First-principles data

DFT (r2SCAN) gives NbW3Al2N6 (R3) a formation energy of -0.67 eV/atom. hybrid DFT (HSE06) gives substitutional cadmium on the magnesium site in CuGaMg4 (I422, tetragonal) (1/16 substitution) a density of states within about 0.4 eV of the Fermi level of 0.324 states/eV per atom.